ScPa3N6 (R-3)
functional: DFT-r2SCAN
calculated density: 9.07 g/cc
energy relative to the most stable decomposition products: 61 meV/atom
cohesion energy: 7.10 eV per atom

MgIn2S4 (No. 82)
functional: DFT-HSE06
theoretical minimum direct band gap: 3.03 eV

CsYTe2 (No. 156)
functional: DFT-HSE06
theoretical electronic band gap: 1.97 eV

BaSr2TiO5 (No. 71)
functional: DFT-HSE06
theoretical minimum direct band gap: 4.31 eV

Cs2SbI5 (P4/mmm)
functional: DFT-r2SCAN
atomic volume: 53.5 A^3/atom

LuHfC2 (No. 166)
functional: DFT-r2SCAN
r2SCAN electron-phonon resistivity at 300 K in the lowest-resistivity direction: 8.78 μΩ-cm
resistivity ratio of the least conductive to the most conductive direction at the r2SCAN level: 1.02
r2SCAN electron-phonon resistivity at 77 K in the Ziman approximation: 0.55 μΩ-cm
temperature coefficient of the phonon-limited resistivity at 300 K in r2SCAN: 0.495 % per K
Drude momentum relaxation time at T = 300 K calculated with r²SCAN: 14.0 fs
unscreened plasma frequency ωp from the r²SCAN functional: 6.28 eV

NaCu5V2S8 (No. 119)
functional: DFT-r2SCAN
net spin moment: 0.00 μB per atom

BiI2Br (No. 44)
functional: DFT-r2SCAN
atomic volume: 43.3 A^3/atom